Computed values

1. K2Sb2(SO4)F6 (space group P21/c, no. 14): DFT (r2SCAN) 3p orbital population per S atom (occupied states) 1.2, band center ε_3p − E_VBM of occupied S states -6.17 eV, 2p orbital population per O atom (occupied states) 4.9, band center ε_2p − E_VBM of occupied O states -2.98 eV, 2p orbital population per F atom (occupied states) 5.6, band center ε_2p − E_VBM of occupied F states -3.54 eV
2. CeCo2P2 (space group I4/mmm): DFT (r2SCAN) 5d orbital population per Ce atom (occupied states) 2.6, 4f orbital population per Ce atom (occupied states) 1.1, mean energy of the filled cerium 4f states measured from the Fermi level -0.79 eV, 3d orbital population per Co atom (occupied states) 7.9, mean energy of the filled cobalt 3d states measured from the Fermi level -2.31 eV, 3p orbital population per P atom (occupied states) 3.5
3. KMgAsTe3 (space group P21/m, no. 11): r²SCAN+rVV10 3p orbital population per K atom (occupied states) 6.0, band center ε_3p − E_VBM of occupied K states -13.95 eV, 4s orbital population per As atom (occupied states) 1.9, band center ε_4s − E_VBM of occupied As states -10.08 eV, 4p orbital population per As atom (occupied states) 2.9, band center ε_4p − E_VBM of occupied As states -3.53 eV
4. Fr2BaZn3F12 (space group R-3m, no. 166): DFT (r2SCAN) 5p orbital population per Ba atom (occupied states) 5.9, mean energy of the filled barium 5p states measured from the Fermi level -9.33 eV, 3d orbital population per Zn atom (occupied states) 9.7, mean energy of the filled zinc 3d states measured from the Fermi level -4.35 eV, 2p orbital population per F atom (occupied states) 5.7, mean energy of the filled fluorine 2p states measured from the Fermi level -2.16 eV
5. Rb2PuTa3O12 (space group R-3m, no. 166): r²SCAN+U 5d orbital population per Ta atom (occupied states) 2.3, band center ε_5d − E_VBM of occupied Ta states -3.48 eV, 2p orbital population per O atom (occupied states) 4.8, band center ε_2p − E_VBM of occupied O states -2.22 eV
6. Y3NiIr2Al3 (space group P-62m): DFT (r2SCAN) 4d orbital population per Y atom (occupied states) 2.1, mean energy of the filled yttrium 4d states measured from the Fermi level -2.72 eV, 3d orbital population per Ni atom (occupied states) 8.9, mean energy of the filled nickel 3d states measured from the Fermi level -1.99 eV, 5d orbital population per Ir atom (occupied states) 8.2, mean energy of the filled iridium 5d states measured from the Fermi level -2.73 eV
7. Eu2ZnAl7 (space group P4mm, no. 99): DFT (r2SCAN) 3p orbital population per Al atom (occupied states) 2.2, mean energy of the filled aluminum 3p states measured from the Fermi level -3.32 eV
8. NaInSn2Br6 (space group P1, no. 1): r²SCAN+rVV10 4p orbital population per Br atom (occupied states) 5.4, band center ε_4p − E_VBM of occupied Br states -2.11 eV
9. YNiRuP2 (space group I-4m2, no. 119): DFT (r2SCAN) 4d orbital population per Y atom (occupied states) 2.3, mean energy of the filled yttrium 4d states measured from the Fermi level -3.50 eV, 3d orbital population per Ni atom (occupied states) 8.8, mean energy of the filled nickel 3d states measured from the Fermi level -2.70 eV, 4d orbital population per Ru atom (occupied states) 7.5, mean energy of the filled ruthenium 4d states measured from the Fermi level -3.19 eV
10. CaRhIrAs2 (space group I-4m2, no. 119): DFT (r2SCAN) 4d orbital population per Rh atom (occupied states) 8.2, mean energy of the filled rhodium 4d states measured from the Fermi level -3.44 eV, 5d orbital population per Ir atom (occupied states) 7.9, mean energy of the filled iridium 5d states measured from the Fermi level -3.70 eV, 4s orbital population per As atom (occupied states) 1.7, mean energy of the filled arsenic 4s states measured from the Fermi level -12.27 eV
11. La3Co4Ge4 (space group C2/m, no. 12): DFT (r2SCAN) 5d orbital population per La atom (occupied states) 2.2, mean energy of the filled lanthanum 5d states measured from the Fermi level -2.35 eV, 4f orbital population per La atom (occupied states) 0.2, mean energy of the filled lanthanum 4f states measured from the Fermi level -1.53 eV, 3d orbital population per Co atom (occupied states) 7.8, mean energy of the filled cobalt 3d states measured from the Fermi level -2.08 eV
12. BaCoZnGa2 (space group P4/mmm, no. 123): DFT (r2SCAN) 4s orbital population per Ga atom (occupied states) 1.4, mean energy of the filled gallium 4s states measured from the Fermi level -6.20 eV, 4p orbital population per Ga atom (occupied states) 2.5, mean energy of the filled gallium 4p states measured from the Fermi level -2.67 eV
13. Hg2SnF8 (space group C2/m, no. 12): DFT (r2SCAN) 2p orbital population per F atom (occupied states) 5.7, band center ε_2p − E_VBM of occupied F states -2.52 eV
14. SiBiP (space group Pc, no. 7): r²SCAN+rVV10 3p orbital population per Si atom (occupied states) 2.5, 6s orbital population per Bi atom (occupied states) 1.9, mean energy of the filled bismuth 6s states measured from the Fermi level -10.84 eV, 6p orbital population per Bi atom (occupied states) 3.0, mean energy of the filled bismuth 6p states measured from the Fermi level -2.72 eV, 3p orbital population per P atom (occupied states) 3.6
15. C12H16Br2O2 (space group P-1, no. 2): r²SCAN+rVV10 2p orbital population per C atom (occupied states) 2.8, band center ε_2p − E_VBM of occupied C states -4.52 eV, 1s orbital population per H atom (occupied states) 0.7, band center ε_1s − E_VBM of occupied H states -4.58 eV, 2p orbital population per O atom (occupied states) 4.5, band center ε_2p − E_VBM of occupied O states -3.30 eV
16. Ca3PdGa3Sn2 (space group P-62m, no. 189): DFT (r2SCAN) 4d orbital population per Pd atom (occupied states) 9.4, mean energy of the filled palladium 4d states measured from the Fermi level -3.09 eV, 4s orbital population per Ga atom (occupied states) 1.2, mean energy of the filled gallium 4s states measured from the Fermi level -6.17 eV, 4p orbital population per Ga atom (occupied states) 2.4, mean energy of the filled gallium 4p states measured from the Fermi level -2.88 eV